Computed values

NaCl-type InTe by r²SCAN with the coupling to phonons -> electronic specific heat coefficient γ calculated with r2SCAN 3.70 mJ/(mol K²)